First-principles data

HSE06 predicts that Al on Ga's site near the interface of amorphous SiO2 on β-Ga2O3(-201) (β-Ga2O3, 2.5 Å from interface 1) (remark: one site in one model; a metastable level; this method missed its lab check) has a (+1/0) defect level above EV of β-Ga2O3 of 0.81 eV. HSE06 gives a missing O atom near the interface of noncrystalline Al2O3 with the β-Ga2O3(-201) surface (6.0 Å into the β-Ga2O3 layer from interface 1, site with 4 gallium neighbours) (remark: one site in one model; this method missed its lab check) a (+2/0) defect level above EV of β-Ga2O3 of 3.22 eV, a transition level below conduction band of β-Ga2O3 (+2/0) of 0.97 eV, a +2/0 trap level above the valence band edge of amorphous Al2O3 of 2.52 eV and a trap level (+2/0) below EC of a-Al2O3 of 2.91 eV.